- ScAu8Al2 in C2/m: r²SCAN R(450 nm) 61 %, R(550 nm) 66 %, R(633 nm) 66 %, R(650 nm) 66 %
- Ta5Nb6W in Immm: r²SCAN Ta 5d electron count per atom (filled states) 3.9, E_F-referenced center of mass of the occupied Ta 5d partial DOS -1.66 eV, Nb 4d electron count per atom (filled states) 4.3, E_F-referenced center of mass of the occupied Nb 4d partial DOS -1.77 eV, W 5d electron count per atom (filled states) 4.9, E_F-referenced center of mass of the occupied W 5d partial DOS -1.88 eV
- Ba3Y3ScTe8 in R-3m: HSE06 computed E_gap 0.00 eV
- Ca2Cu5Si3 in Ibam: r²SCAN formation enthalpy -0.31 eV atom⁻¹